Mg$_{2}$Pt$_{3}$Al [Cmmm, no. 65] / v2-sregTM / density of states within about 0.4 eV of the Fermi level 0.241 states/eV per atom
Ti3TeSe2 [C2/m] / HLE17 / density of states within about 0.4 eV of the Fermi level 0.740 states/eV per atom
MgScGa [P31m, no. 157], neutral vacant Ga site (next to 6 Mg and 3 Sc), 27-atom simulation cell / SCAN / density of states within about 0.4 eV of the Fermi level 0.470 states/eV per atom
Mg4La2IrRh [Amm2], Li substituting for Mg (next to 2 Ir, 5 La, 4 Mg and 1 Rh), 1 in 12 / HISS / density of states within about 0.4 eV of the Fermi level 0.506 states/eV per atom
La7YCo3 [P3], neutral Co vacancy, 33-atom cell / BLYP / density of states within about 0.4 eV of the Fermi level 1.269 states/eV per atom
Ag$_{14}$GaSn [Amm2, no. 38], neutral vacant Ag site (site 6 of 7), 32-atom simulation cell / DFT-HSE06 / density of states within about 0.4 eV of the Fermi level 0.244 states/eV per atom
TaRu2RhAl2 [P4mm], neutral Ru vacancy (site 3 of 4), 48-atom cell / DFT-PBEsol / density of states within about 0.4 eV of the Fermi level 0.561 states/eV per atom
Ti$_{5}$VC$_{3}$ [Cmmm, no. 65], Hf substituting for vanadium, 1-in-4 replacement / DFT-r2SCAN / density of states within about 0.4 eV of the Fermi level 0.595 states/eV per atom